DFT results

Nb2WSiGe5 in C2 by r²SCAN -> polycrystalline shear wave velocity 3.754 km s⁻¹, Debye temperature derived from elastic moduli 494.9 K
TiV2C in Cmcm, (010) surface, 8.6 Å film by rMS-RPBEl -> vacuum work function 3.73 eV
HfFe<sub>2</sub>Al in Immm by HSE06 (remark: doubtful: the cell isn't fully relaxed) -> calculated VBM–CBM gap 0.00 eV
Ba<sub>2</sub>Pt<sub>2</sub>In in C2/c by r²SCAN -> E<sub>form</sub> -0.85 eV per atom
Nb<sub>8</sub>Au in I4/mmm by MS1 -> density of states within about 0.2 eV of the Fermi energy 0.858 states/eV per atom
Sc<sub>2</sub>Ir<sub>5</sub>B<sub>2</sub>Si in P4/mbm, neutral antisite Sc on the Ir sublattice (Sc<sub>Ir</sub>) (4-fold site), 40-atom simulation cell by r²SCAN -> density of states within about 0.4 eV of the Fermi energy 0.253 states/eV per atom
PdHF<sub>6</sub> in C2/m, neutral vacancy on the Pd sublattice (V<sub>Pd</sub>), 32-atom simulation cell by optB88-vdW -> density of states within about 0.4 eV of the Fermi energy 0.844 states/eV per atom
Ca<sub>2</sub>Mn<sub>2</sub>CuNiAs<sub>4</sub> in I2<sub>1</sub>2<sub>1</sub>2<sub>1</sub> by PBEsol -> magnetic moment 0.59 μB/atom
TiNbWN3 in P-6, neutral Nb vacancy, 36-atom cell by PBEsol -> density of states within about 0.4 eV of the Fermi energy 0.217 states/eV per atom
SrAg<sub>3</sub>Ga<sub>2</sub> in C2/m, (100) slab, t<sub>film</sub> = 14.8 Å by r2SCAN+SOC -> vacuum work function 3.33 eV
La<sub>2</sub>Pt<sub>2</sub>SbP in P3m1, (11-20) slab, t<sub>film</sub> = 4.4 Å by r²SCAN -> calculated minimum direct band gap 0.478 eV
MgHgZn<sub>2</sub>Te<sub>4</sub> in P3m1 by PBEsol -> E<sub>form</sub> -0.42 eV per atom